{"compound": "Cl-covered Si(110)", "system": "reaction GeH4(g) + Cl* → H* + GeH3Cl(g) (exchange with a surface group; the two bonds swap partners) at a surface Si atom, 1.25 nm² cell", "method": "transition-state theory on rev-vdW-DF2//r2SCAN+rVV10", "remark": "not checked against measurements; includes the strain of a crowded layer", "lg(r/s⁻¹) per free surface site, gas → TS, 1 Torr, 400 °C": -13.6, "lg(r/s⁻¹) per free surface site, gas → TS, 1 Torr, 600 °C": -9.9, "lg(r/s⁻¹) per free surface site, gas → TS, 1 Torr, 800 °C": -7.5, "lg(r/s⁻¹) per free surface site, gas → TS, 1 Torr, 1000 °C": -5.8}